{"compound": "Si(111) covered with hydrogen except at the reacting site", "system": "band of the twist of SiH2 bonded to two Si (mixed with the rock of SiH3 bonded to Si; one mode per cell) at the reacting site after the step Si2H6(g) → Si2H5* + H* (at two neighbouring top atoms (bare Si and bare Si)), 1.2 nm² per periodic cell", "method": "r²SCAN+rVV10", "remark": "not checked against measurements; the product may have lower forms", "infrared intensity I_⊥ (per cell, field perpendicular to the surface plane) [km/mol]": 0.8}
{"compound": "elementary step AlI2* → AlI* + I* on the Al/Cu-terminated η2-CuAl(001) surface, with cell axes ordered b < c < a", "method": "RPBE//rev-vdW-DF2", "remark": "this method puts whole depositions too far uphill", "energy of reaction with all species adsorbed separately [eV]": -0.12}
{"compound": "Si0.5Ge0.5(100) 2×1 with a single F bonded to each dimer atom", "system": "etch step F2(g) → F (on a further Si and a further Ge) + F (on the site's own Ge), with the surface's Si-Ge parted (the first reaction of F2 near the Ge-Ge back bond of (*Ge)GeF3; once the site has reacted with 2 F2), 1.22 nm² slab cell", "method": "RPBE//r²SCAN+rVV10", "remark": "not checked against measurements; one random arrangement of the alloy", "ΔE_ads before reaction (negative if bound) [eV]": 0.16, "reaction energy with the separated reactants as the zero of energy [eV]": -5.03}
{"compound": "aqueous cleavage of the Hf-O bond of Hf(OH)3-OTi(OH)3 (a cluster model of doped or mixed HfO2) by F⁻", "system": "1 M etchant, 3 more waters treated explicitly, bond from the metal to the incoming group forms first", "method": "ωB97M-V/SMD//B3LYP-D4", "remark": "this method missed its lab check; the change with temperature is unreliable; the metal has fewer neighbors than in many solids, so may react far more easily than its film; the metal may hold too few waters; ωB97M-V's barriers on metals are below measured ones; forms with a further bridge, which can be much lower, were left out", "log10 of the reaction rate per bond in 1/s from the Eyring equation at 80 °C with 1 M etchant": 3.8}
{"compound": "hafnium zirconate (HfZrO4)", "space_group": "Pc", "system": "(O_i + O_i) complex, polar ortho. phase, Hf and Zr (001) planes stacked alternately, O site of coordination number 3, net charge +2, C1 defect symmetry", "method": "HSE06 at r²SCAN's lattice", "remark": "the structure may be metastable in r2SCAN", "bond length O-O (the 3rd shortest at the defect, 96-site cell, one k-point) [Å]": 1.438, "d(O–O), 2nd shortest at the defect, 96-site supercell with one k-point [Å]": 1.433, "shortest O–O bond length at the defect (96-site supercell, single k-point) [Å]": 1.428}
{"compound": "Y2Si2O7 (amorphous)", "system": "reaction Y-O + NH3 → Y-NH2 + H-O of one molecule with one Y-O bond, one bond, 2.26 Å, low-TS and low-product site, attacked Y: 8 O, leaving O: 1 Si, 2 Y, at 98° and 141° to the bond", "method": "r²SCAN+rVV10", "remark": "a learned potential made the glass; other bonds change too", "ΔZPE of the pre-reaction complex (vs. free molecule + bare glass) [eV]": 0.14}
{"compound": "the reaction AlH(CH3)2* → Al(CH3)2* + H* on Al-terminated Al3Ta(110) precovered with 17.2 Al per nm²", "system": "1.4 nm² cell", "method": "r²SCAN+rVV10//rev-vdW-DF2", "remark": "this method puts whole depositions too far uphill", "energy of reaction with all species adsorbed separately [eV]": -0.12}
{"compound": "gaseous V(NtBu)Cl3⁻", "system": "doublet, anion of: (tert-butylimido)trichlorovanadium", "method": "ωB97X-D3(BJ)", "d(V–N) [Å]": 1.615, "V(center)–Cl(ligand) distance [Å]": 2.279, "min ∠Cl-V-Cl [degrees]": 101, "∠(Cl–V–Cl)_max [degrees]": 115, "smallest Cl–V–N valence angle [degrees]": 103, "maximum Cl-V-N angle [degrees]": 116}
{"compound": "monoclinic HfO2", "space_group": "P21/c", "system": "Sc on Hf's site next to Zr on Hf's site, charge 0, spin 1/2, about C1 symmetry, nucleus: Zr with 7 O at 2.02 to 2.28 Å, part of the defect, 3.77 Å from the atom with the most spin", "method": "r²SCAN on HSE06 geometries", "remark": "the isotropic part lacks core polarization; in a test radical the isotropic part was over 25% off the all-electron value", "Zr-91 spin-dipolar hyperfine constant A_dip (A∥ = A_iso + 2A_dip) [MHz]": -0.06}
{"compound": "bare Ru(0001)", "system": "C atom (bonded to O and Co; one of 2 alike) of intact adsorbed dicobalt hexacarbonyl tert-butylacetylene, coverage 0.63 per nm²", "method": "RPBE ΔSCF on r²SCAN+rVV10 geometries", "remark": "its lab check passed, but had no case like this; partly dissociated, with a bond stretched by over 18%", "C 1s BE (vs. E_F, one-point calibration to experiment) [eV]": 285.70}
{"compound": "reaction Co(acac)2* → Co(CH3C(O)CHC(CH2)O)(acac)* + H* on Si-terminated CoSi2(111) precovered with 4.0 CH3 per nm²", "system": "1.49 nm² cell, acac: acetylacetonate", "method": "RPBE//rev-vdW-DF2", "remark": "the surface itself rearranges; the reactant is unbound in this method, so this means little", "E_a from the adsorbed reactant [eV]": 0.33}
{"compound": "O vacancy with added N near the amorphous Al2O3/amorphous InGaZnO4 interface", "system": "2.0 Å from interface 1 on the amorphous Al2O3 side", "method": "DFT-HSE06", "remark": "one site in one model; the defect moves or rebonds away from this site", "net spin magnetic moment in charge state +4 [μ_B]": 1, "minimum bond length at the N atom (N–O bond), charge state +4 [Å]": 1.306, "IAO charge of the N atom, charge state +4 [e]": 0.13, "largest atomic Hirshfeld spin population, on N, charge state +4 [μ_B]": 0.50}
{"compound": "gas-phase abstraction Rh(EtCp)(CO)2 + H → Rh(cyclo[C(CHCH3)CHCHCHCH])(CO)2 + H2", "method": "PBE0-D3(BJ)//ωB97X-D3(BJ)", "remark": "the same calculation in ωB97M-V missed its lab check on transition metals' reaction enthalpies", "H(products) − H(reactants) at 298 K [kJ/mol]": -65.0}
{"compound": "lead zirconate titanate 50/50 (Pb2ZrTiO6)", "space_group": "R3m", "system": "Se_O defect, at the 9b lattice site, whose 1 titanium and 1 zirconium neighbours lie at a mean distance of 2.05 Å", "method": "r²SCAN with HSE06 band edges", "remark": "a lower state may be missing; an unsure finite-size correction", "E_ZPL (electron capture, initial charge +6) [eV]": 2.37, "reorganisation energy λ for electron capture by a centre of charge +6 [eV]": 0.48, "mean phonon energy of the q → q − 1 electron-capture transition with q = +6 [meV]": 50, "lower bound to the Huang-Rhys S factor for electron capture at a centre in charge state +6": 9.5, "classical electron capture barrier ΔE_b (initial charge +6) [eV]": 1.86, "luminescence band width at room temperature for capture of an electron by the defect with charge +6 [eV]": 0.42}
{"compound": "Si dangling bond (Ge, O, Si back bonds) near the interface in HfO2/SiO2/Si0.75Ge0.25(001) strained to match Si", "system": "0.6 Å into the Si0.75Ge0.25 from interface 1, the upper (001) face of Si0.75Ge0.25 against SiO2, total charge -1, reaction: Si-H + H in a bond of the channel → bare Si + H2", "method": "HISS + transition-state theory with a kT/h prefactor", "remark": "one path at one site in one model; the bonds that change differ from those named; only one step of a longer route, starting from an intermediate; the same calculation in HSE06 missed its lab check", "log10 k_f (k_f in s⁻¹, ZPE-corrected) at 125 °C": -4.0, "log10 k_f (k_f in s⁻¹, ZPE-corrected) at 400 °C": 3.1, "log10(k_reverse [s⁻¹]) at 125 °C, incl. ZPE": 2.2, "log10(k_reverse [s⁻¹]) at 400 °C, incl. ZPE": 6.8}
{"compound": "a-InGaZnO4", "system": "O atom (neighbours Zn at 1.98 Å (which has 5 O), Zn at 1.99 Å (5 O), In at 2.09 Å (6 O), In at 2.40 Å (5 O); 2.6 Å from the defect) at an O vacancy holding one H (charge -1; as H on metal; the missing O was bonded to 1 In and 2 Ga; nearest metals Ga at 1.7 Å, Ga at 1.8 Å, In at 2.4 Å, Zn at 2.8 Å and Zn at 3.2 Å)", "method": "LAK on r²SCAN geometries", "remark": "such values missed their lab check; a learned potential made the glass; metals trap two of the electrons, and in HSE06 such forms are almost never as stable as charge +1", "¹⁷O quadrupolar coupling constant C_Q [MHz]": 2.19, "electric-field-gradient (EFG) asymmetry η": 0.76}
{"compound": "vanadium(III) nitride (VN)", "space_group": "P-6m2", "system": "vacancy-mediated Au diffusion, on the N sublattice, in a pair with one N vacancy", "method": "PBEsol on r²SCAN geometries", "remark": "not checked against measurements; an upper bound; activation energies built on it missed their lab check", "activation energy for migration within the (001) plane [eV]": 3.67, "E_m (3D), upper bound [eV]": 3.73, "energy of the highest solute–vacancy exchange transition state above the lowest-energy solute–vacancy pair [eV]": 1.65}
{"compound": "Ti atom dissolved interstitially in amorphous HfAl2O5", "system": "charge state q = +4, arithmetic mean over cells", "method": "DFT-r2SCAN", "remark": "not checked against measurements; a learned potential made the glass; a lower path may be missing", "barrier to diffuse 10 Å from its lowest-energy site [eV]": 4.95}
{"compound": "In-Ga-Zn oxide (amorphous, 4:1:1 metal atomic ratio)", "system": "O atom (bonded to 2 In and 1 Zn; to 3 In and 1 Zn without the defect; 3.88 Å from the defect) at interstitial H (charge -1; as a hydroxyl; nearest metals Zn at 2.4 Å, In at 2.6 Å, In at 2.7 Å, In at 3.0 Å and In at 3.3 Å)", "method": "DFT-r2SCAN", "remark": "such values missed their lab check; a learned potential made the glass; metals trap two of the electrons, and in HSE06 such forms are almost never as stable as charge +1; includes a lasting rearrangement of the glass; the sign means little, as η is near 1", "¹⁷O quadrupolar coupling constant C_Q [MHz]": 4.30, "electric-field-gradient (EFG) asymmetry η": 0.97}
{"compound": "the reaction RuHF4* → RuF4* + H* on Al/Ru-terminated RuAl(110)", "method": "optB88-vdW//rev-vdW-DF2", "remark": "the same calculation in rev-vdW-DF2 missed its lab check", "E_a from the adsorbed reactant [eV]": 0.18}
{"compound": "bare Ta(110)", "system": "ordered monolayer of the carboxylic acid C12H22O2 (R-COOH → RCOO* + ½ H2, R = undec-10-enyl), 3.72 molecules per nm², 2 per cell", "method": "rev-vdW-DF2", "remark": "not checked against measurements", "Φ_bare [eV]": 5.06}
{"compound": "gas-phase reaction WH3Cl2 + H2 → WH4Cl + HCl", "method": "collision-limit rate theory on CCSD(T)//ωB97X-D3(BJ)", "remark": "the same calculation in ωB97M-V missed its lab check on rates; no saddle was found, and the real rate may be far lower; a second search found a slower path, over a saddle; strong spin-orbit coupling is left out", "log10 of the upper-bound bimolecular rate constant in cm³/(molecule·s) at 100 °C (high-pressure limit)": -27.8, "log10 of the upper-bound bimolecular rate constant in cm³/(molecule·s) at 200 °C (high-pressure limit)": -23.5, "log10 of the upper-bound bimolecular rate constant in cm³/(molecule·s) at 300 °C (high-pressure limit)": -20.8, "log10 of the upper-bound bimolecular rate constant in cm³/(molecule·s) at 400 °C (high-pressure limit)": -18.8}
{"compound": "nickel monosilicide (NiSi)", "space_group": "Pnma", "system": "random distribution of Zr on the Si sublattice, 6% of Si sites, equivalent to 3.1 per 100 total lattice sites", "method": "r²SCAN on PBEsol geometries", "remark": "many defects may have changed form on relaxing", "approximate Ni share of the projected DOS at the Fermi level [%]": 78, "approximate Si share of the projected DOS at the Fermi level [%]": 16, "approximate Zr share of the projected DOS at the Fermi level [%]": 6}
{"compound": "gallium mononitride (GaN)", "system": "(B_Ga + Li_Ga) complex, total magnetic moment 1 μB for q = +1 and 0 μB for q = 0, metastable configuration at q = +1", "method": "DFT-r2SCAN", "remark": "the same atoms are lower as another defect; the spin is unsure; one charge would lose its carrier to a band; this method missed its lab check", "E(0/+) - E_VBM [eV]": -0.08, "donor ionization energy (0/+) [eV]": 2.44}
{"compound": "tetragonal P42/nmc HfO2 co-doped with Al on 3.12% of cation sites and H on 1.56% of anion sites", "system": "zero stress, one Hf31AlO63H special quasirandom structure (SQS)", "method": "DFT-PBEsol", "remark": "not checked against measurements; the tetragonal cell is distorted, and is tetragonal only on average", "one third of the trace of the optical dielectric tensor": 5.07}
{"compound": "reaction Ta((CH3)3CN)(N(CH3)2)2(NH2)* → Ta((CH3)3CN)(N(CH3)2)2* + NH2* on N-terminated ε-TaN(10-11)", "method": "rev-vdW-DF2", "remark": "this method puts whole depositions too far uphill", "energy of reaction with all species adsorbed separately [eV]": -1.09}
{"compound": "N on O's site near the interface of SiO2 on Si(001)", "system": "d = 0.5 Å from interface 2 into a-SiO2, local coordination 2 × Si", "method": "DFT-HSE06", "remark": "one site in one model; shallow levels aren't counted", "charge state of lowest formation energy with E_F at the silicon valence band edge [e]": 0.00, "stable charge state with the Fermi level at the conduction band minimum of Si [e]": -1}
{"compound": "bare Ir(111)", "system": "band of the Ir-C stretch of CH2 bonded to C and Ir (mixed with the skeletal bend at CH bonded to two C, Ir and Pt; skeletal bend at C bonded to three C and Pt; one mode per cell) at the reacting site after the step Pt(MeCp)Me3 → C9H15Pt* + H* (Pt(MeCp)Me3 dissociates at a C-H bond of the ring's methyl), 1.0 nm² cell", "method": "rev-vdW-DF2", "remark": "such values missed their lab check in r2SCAN+rVV10; the product may have lower forms", "wave number (harmonic) [1/cm]": 460}
{"compound": "clean Mo(110)", "system": "O atom (bonded to C; one of 3 alike) of intact adsorbed Cr(CO)6, at a coverage of 0.89/nm²", "method": "RPBE ΔSCF on r²SCAN+rVV10 geometries", "remark": "its lab check passed, but had no case like this; a charge-transfer final state, so the main line may lie higher", "O 1s BE (vs. E_F, one-point calibration to experiment) [eV]": 532.70}
{"compound": "α-aluminium oxide", "space_group": "R-3c", "system": "(Ca_Al + Ge_Al) complex, charge-state-specific ground-state geometry", "method": "DFT-HSE06", "remark": "the supercell may bias an open shell's anisotropy; not checked against measurements", "ΔE^f (q = +1, E_F = E_v, hydrostatic, ΔV/V_0 = -1.5%) [meV]": 332, "ΔE^f (q = +1, E_F = E_v, hydrostatic, ΔV/V_0 = +1.5%) [meV]": -326, "formation enthalpy change of the defect in charge state +1 with -2% equibiaxial strain in the (001) plane, Fermi energy at the valence-band edge [meV]": 833, "formation enthalpy change of the defect in charge state +1 with +2% equibiaxial strain in the (001) plane, Fermi energy at the valence-band edge [meV]": -600, "ΔE_form (-1% strain, uniaxial stress ∥ [100], q = +1, E_F at VBM, most stable orientation) [meV]": 124, "ΔE_form (+1% strain, uniaxial stress ∥ [100], q = +1, E_F at VBM, most stable orientation) [meV]": -138}
{"compound": "the reaction Si3H8* → SiH3SiH2SiH2* + H* on Si-terminated PtSi(011) (axes b < a < c) precovered with 5.1 F per nm²", "system": "1.58 nm² cell", "method": "rev-vdW-DF2", "remark": "this method missed its lab check on clean surfaces' barriers; any barrier to entering the layer is left out", "E_TS relative to the gas-phase reactant [eV]": -0.13}
{"compound": "adsorbed O on the (100) surface of ferromagnetic Ni", "system": "most favorable site, 1.8 O atoms nm⁻²", "method": "BEEF-vdW on rescaled rev-vdW-DF2 geometries", "remark": "the same calculation in rev-vdW-DF2 missed its lab check on pure metals", "ΔE_O = E(O*) − E(*) − [E(H2O, gas) − E(H2, gas)] [eV]": -0.17}